We ran r2SCAN+SOC on the hexagonal Sr₆PtBi₂(10-10) surface [#189] (15.2 Å film) and found that its DOS near E_F (about ±0.2 eV) is 0.591 states/eV per atom.
We ran LDA (VWN)+SOC on the cubic Ti₃Sb(111) surface [#221] (7.1 Å film) and found that its DOS near E_F (about ±0.2 eV) is 1.457 states/eV per atom.